First-principles data

We ran HISS on P_N–Fᵢ in gallium nitride (GaN) (total magnetic moment 0 μB for q = +1 and 1 μB for q = 0) (remark: one charge is never the lowest (negative U)) and found that its offset ΔQ of the potential energy curve minima for charge states +1 and 0 is 6.03 amu^½ Å and its peak atomic displacement for the +1/0 charge-state pair is 0.84 Å.
We ran DFT-r2SCAN on Mg_Sc–N_O in cubic scandium oxide (Ia3̄, cubic) (q = 0, 6-fold coordinated Sc site, host Sc–O bond lengths 2.08–2.16 Å) (remark: such values missed their lab check) and found that its initial-state O 1s BE shift vs. pristine bulk (one atom at 2.2 Å from the defect center, lower-valued of 2 distinct environments there) is -0.24 eV, its O 1s BE shift vs. defect-free bulk in the initial-state approximation (single atom 2.2 Å from the defect centre, higher-valued of 2 environments at this distance) is -0.17 eV, its initial-state O 1s BE shift vs. pristine bulk (one atom, 2.3 Å from defect center) is -0.22 eV, its initial-state O 1s BE shift vs. pristine bulk (one atom at 3.0 Å from the defect center, lower-valued of 2 distinct environments there) is -0.33 eV, its O 1s BE shift vs. defect-free bulk in the initial-state approximation (single atom 3.0 Å from the defect centre, higher-valued of 2 environments at this distance) is 1.77 eV and its initial-state O 1s BE shift vs. pristine bulk (one atom, 3.2 Å from defect center) is -0.10 eV.